Simulation summary

* rhombohedral Ge3 Sb1 Te4 Y8 (R-3m): HSE12 density of states within about 0.4 eV of the Fermi energy 0.170 states/eV per atom
* Ba2YSnO6 (Fm-3m): DFT-LDA density of states within about 0.4 eV of the Fermi energy 0.738 states/eV per atom
* BaNiRuGe2 (I-4m2), neutral Ru-on-Ni antisite, 25-atom cell: GGA-PBEsol density of states within about 0.4 eV of the Fermi energy 0.408 states/eV per atom
* Sc6BiO12 (R-3): r2SCAN+D3(BJ)-ATM density of states within about 0.4 eV of the Fermi energy 0.572 states/eV per atom
* hexagonal Al1 Ni2 Ti1 (P6<sub>3</sub>/mmc), neutral titanium on the nickel site, 32-atom cell: HSE density of states within about 0.4 eV of the Fermi energy 0.431 states/eV per atom
* KTlTe5 (Cm), Ca substituting for K, 1 in 4: GGA-PBEsol density of states within about 0.4 eV of the Fermi energy 0.240 states/eV per atom
* TiZn6 (R-3m): GGA-PBEsol density of states within about 0.4 eV of the Fermi energy 0.443 states/eV per atom
* NbW3Se8 (Imm2), Fe substituting for W (site 1 of 2), 1 in 6: HSE density of states within about 0.4 eV of the Fermi energy 0.029 states/eV per atom